Computed values

Formula	Space group	System	Theory	Remark	Result	experimental value
ordered Ba₀.₂₅Ca₀.₇₅O	Pm3̄m, no. 221	-	HSE06	-	formation enthalpy -2.71 eV per atom	-
silicon diselenide	P4̄m2, no. 115	sheet, 2-layer	rVV10	-	energy of cleavage 0.35 J/m^2	-
Ti₄P₃	I4̄3d, no. 220	P_Ti⁰, 28-atom cell, P-rich growth conditions	PBEsol	-	energy of formation 0.61 eV	-
tribarium tungstate	C2/m, no. 12	-	HSE06	-	computed largest Eg near the Fermi energy 4.035 eV; computed E_LUMO − E_HOMO 4.035 eV	-
Mn₄IrPt₃Sn₄	P4̄3m, no. 215	-	TM	-	volume per atom 19.2 Å³/atom	-
La4Cu2O	I4/mmm	F substituting for O, 1 in 5	r2SCAN	-	density of states within about 0.4 eV of the Fermi energy 0.767 states/eV per atom	-
Ba₂PbF₆	Immm, no. 71	-	PBEsol	-	volume per atom 18.6 Å³/atom	-
Hf3ZrS2Se6	Pm	sheet, 1 layer	TPSS	-	VBM depth below vacuum 5.77 eV	-
MgFeAlO4	Imma	N substituting for O (next to 2 Al, 1 Fe and 1 Mg), 1 in 16	HSE06	-	computed largest Eg near the Fermi energy 2.228 eV; computed E_LUMO − E_HOMO 2.228 eV; total spin magnetic moment of the cell 1 μB; largest local spin magnetic moment μ_spin 4.167 μB	-
α-strontium metatantalate	-	K_Sr, site fraction 1/4	N12-SX	-	computed largest Eg near the Fermi energy 3.493 eV; computed E_LUMO − E_HOMO 1.270 eV; total spin magnetic moment of the cell 1 μB; largest local spin magnetic moment μ_spin 0.610 μB	undoped SrTa2O6 (orthorhombic, Pnma): band gap 4.4 eV
Ga₂CrAlO₆	R3, no. 146	-	OFR2	doubtful	directional harmonic mean hole mass ⟨1/mh*⟩⁻¹ 4.057 m_e	-
MoPb₃O₈	Immm, no. 71	-	SevenNet-l3i5 (machine-learned potential)	-	volume per atom 14.7 Å³/atom	-
Ta₃Nb₃Co₇	R3m, no. 160	Sn_Ta (16-fold site), site fraction 1/12	PBEsol	-	substitutional energy 0.22 eV	-
Ba₆GaSb₂	P6̄2m, no. 189	-	PET-MAD-S 1.6 (machine-learned potential)	-	shear modulus (VRH average) 13.26 GPa; Hill Young's modulus EH 33.70 GPa; stiffness matrix element C11 41.78 GPa; stiffness matrix element C12 18.72 GPa; stiffness matrix element C13 14.84 GPa; stiffness matrix element C33 40.23 GPa	-
alpha-Ti	P63/mmc	(10-11) surface, 15.4 Å film	r2SCAN	-	surface energy σ 2.13 J/m^2	Ti (P63/mmc): mean surface energy 1.7 J/m²
(100)-oriented BaRh₂Zn₂ surface	I4/mmm, no. 139	11.2 Å thick film	HSE06	doubtful	density of states within about 0.2 eV of the Fermi energy 0.346 states/eV per atom	-